First-principles data

Al<sub>0.67</sub>Sc<sub>0.33</sub>N (wurtzite), La content 8.33% of cation sites, (0001) growth plane, -1% biaxial strain, disorder represented by a single quasi-random Al<sub>28</sub>Sc<sub>16</sub>La<sub>4</sub>N<sub>48</sub> supercell
functional: r²SCAN+rVV10
mean BEC of N perpendicular to c: -2.90 e
mean BEC of N along c: -3.01 e

wurtzite AlN with Ga on 8.33% of the cation sites and Lu on 8.33% of the cation sites, stress-free, one quasi-random Al40Ga4Lu4N48 cell
functional: r²SCAN+rVV10
mean BEC of N perpendicular to c: -2.59 e
mean BEC of N along c: -2.73 e

zinc- and hafnium-codoped wurtzite AlN, with 8.33% and 8.33% of cation sites occupied, respectively, (0001) growth plane, 0% biaxial strain, disorder represented by a single quasi-random Al<sub>40</sub>Zn<sub>4</sub>Hf<sub>4</sub>N<sub>48</sub> supercell
functional: r²SCAN+rVV10
mean BEC of N perpendicular to c: -2.59 e
mean BEC of N along c: -2.79 e

zinc- and tantalum-codoped wurtzite GaN, with 33.3% and 16.7% of cation sites occupied, respectively, fully relaxed, single Ga<sub>24</sub>Zn<sub>16</sub>Ta<sub>8</sub>N<sub>48</sub> SQS
functional: r²SCAN+rVV10
mean BEC of N perpendicular to c: -2.68 e
mean BEC of N along c: -2.89 e

calcium- and titanium-codoped wurtzite AlN, with 12.5% and 12.5% of cation sites occupied, respectively, fully relaxed, single Al<sub>36</sub>Ca<sub>6</sub>Ti<sub>6</sub>N<sub>48</sub> SQS
functional: r²SCAN+rVV10
mean BEC of N perpendicular to c: -2.67 e
mean BEC of N along c: -2.81 e

Al<sub>0.83</sub>Sc<sub>0.17</sub>N (wurtzite), Y content 12.5% of cation sites, fully relaxed, single Al<sub>34</sub>Sc<sub>8</sub>Y<sub>6</sub>N<sub>48</sub> SQS
functional: r²SCAN+rVV10
mean BEC of N perpendicular to c: -2.75 e
mean BEC of N along c: -2.91 e

magnesium- and hafnium-codoped wurtzite GaN, with 8.33% and 8.33% of cation sites occupied, respectively, fully relaxed, single Ga<sub>40</sub>Mg<sub>4</sub>Hf<sub>4</sub>N<sub>48</sub> SQS
functional: r²SCAN+rVV10
mean BEC of N perpendicular to c: -2.66 e
mean BEC of N along c: -2.83 e

wurtzite Al<sub>0.75</sub>Sc<sub>0.25</sub>N with silicon substituted on 6.25% of cation sites and a compensating cation-vacancy concentration of 2.08% of cation sites, (0001) growth plane, 0% biaxial strain, disorder represented by a single quasi-random Al<sub>32</sub>Sc<sub>12</sub>Si<sub>3</sub>N<sub>48</sub> supercell
functional: r²SCAN+rVV10
mean BEC of N perpendicular to c: -2.70 e
mean BEC of N along c: -2.85 e

Al<sub>0.83</sub>Sc<sub>0.17</sub>N (wurtzite), Lu content 2.08% of cation sites, fully relaxed, single Al<sub>39</sub>Sc<sub>8</sub>LuN<sub>48</sub> SQS
functional: r²SCAN+rVV10
mean BEC of N perpendicular to c: -2.66 e
mean BEC of N along c: -2.81 e

Ga<sub>0.75</sub>Sc<sub>0.25</sub>N (wurtzite), Lu content 2.08% of cation sites, fully relaxed, single Ga<sub>35</sub>Sc<sub>12</sub>LuN<sub>48</sub> SQS
functional: r²SCAN+rVV10
mean BEC of N perpendicular to c: -2.78 e
mean BEC of N along c: -2.93 e

wurtzite GaN with Zn on 25% of the cation sites and Zr on 25% of the cation sites, stress-free, one quasi-random Ga24Zn12Zr12N48 cell
functional: r²SCAN+rVV10
mean BEC of N perpendicular to c: -2.86 e
mean BEC of N along c: -3.05 e

zinc- and titanium-codoped wurtzite AlN, with 12.5% and 12.5% of cation sites occupied, respectively, fully relaxed, single Al<sub>36</sub>Zn<sub>6</sub>Ti<sub>6</sub>N<sub>48</sub> SQS
functional: r²SCAN+rVV10
mean BEC of N perpendicular to c: -2.64 e
mean BEC of N along c: -2.82 e